Simulation summary

AgCd2GaS4 (#121), (100) facet, 8.6 Å film by HSE => nearest-neighbor distance averaged over all atoms 2.340 Å, distance between the top and bottom atomic planes of the slab 8.910 Å, minimum atomic pair distance r_min 2.214 Å
Rh5Sn (Cmmm), (010) surface, 11.6 Å film by r²SCAN => nearest-neighbor distance averaged over all atoms 2.692 Å, distance between the top and bottom atomic planes of the slab 9.575 Å, minimum atomic pair distance r_min 2.665 Å
Ag2Cr2TiSe6 (#162), (10-10) facet, 10.8 Å film by GGA-PBEsol => nearest-neighbor distance averaged over all atoms 2.471 Å, distance between the top and bottom atomic planes of the slab 9.507 Å, minimum atomic pair distance r_min 2.375 Å
Zr3ZnIn2 (#123), (110) facet, 6.5 Å film by r²SCAN => nearest-neighbor distance averaged over all atoms 2.984 Å, distance between the top and bottom atomic planes of the slab 4.676 Å, minimum atomic pair distance r_min 2.856 Å
MgMo4Ir5 (P4/mmm), (110) surface, 5.9 Å film by r²SCAN => nearest-neighbor distance averaged over all atoms 2.645 Å, distance between the top and bottom atomic planes of the slab 4.649 Å, minimum atomic pair distance r_min 2.572 Å
Ti6Ga2O (#225), (111) facet, 18.5 Å film by r²SCAN => nearest-neighbor distance averaged over all atoms 2.259 Å, distance between the top and bottom atomic planes of the slab 16.59 Å, minimum atomic pair distance r_min 2.057 Å
Pd5Zn2Al (#139), (100) facet, 6.0 Å film by r²SCAN => nearest-neighbor distance averaged over all atoms 2.576 Å, distance between the top and bottom atomic planes of the slab 4.384 Å, minimum atomic pair distance r_min 2.517 Å
HfZrMo, (100)-cut slab, about 8 Å thick, with Sc for the outermost Zr by GGA-PBEsol => nearest-neighbor distance averaged over all atoms 2.726 Å, thickness between the outermost atoms 6.716 Å, first-neighbor distance from a substitutional site to the film's host atoms 2.857 Å
6H-PbI2, ultrathin sheet, 1 layer by r2SCAN+D3(BJ) => nearest-neighbor distance averaged over all atoms 3.246 Å, thickness between the outermost atoms 3.765 Å, unit-cell parameter a 4.580 Å
Ti2VO4 (#43), (100) facet, 11.8 Å film by GGA-PBEsol => nearest-neighbor distance averaged over all atoms 1.959 Å, distance between the top and bottom atomic planes of the slab 10.93 Å, minimum atomic pair distance r_min 1.861 Å
ZrMnGe, (001)-cut slab, about 14 Å thick (on the ordered crystal's own axes), with Ti for the outermost Zr by GGA-PBEsol => nearest-neighbor distance averaged over all atoms 2.498 Å, thickness between the outermost atoms 9.824 Å, first-neighbor distance from a substitutional site to the film's host atoms 2.479 Å
Pd3Zn2Al2 (#166), (10-11) facet, 10.8 Å film by r²SCAN => nearest-neighbor distance averaged over all atoms 2.496 Å, distance between the top and bottom atomic planes of the slab 9.641 Å, minimum atomic pair distance r_min 2.410 Å